First-principles data

the Sc-Ag-Au compound Sc2AgAu3 (#99) was studied in DFT-r2SCAN, where its ε2 at 0.5 eV excluding the intraband (Drude) term equals 12, its ε2 at 0.75 eV excluding the intraband (Drude) term equals 8.1, its ε2 at 1 eV excluding the intraband (Drude) term equals 9.0, its ε2 at 1.25 eV excluding the intraband (Drude) term equals 13, its ε2 at 1.5 eV excluding the intraband (Drude) term equals 16 and its ε2 at 2 eV excluding the intraband (Drude) term equals 20.

Within DFT-r2SCAN, Y6SiAs2Se3 (#12) is found to have an ε2 at 3 eV excluding the intraband (Drude) term of 7.3 and an ε2 at 5 eV excluding the intraband (Drude) term of 7.3.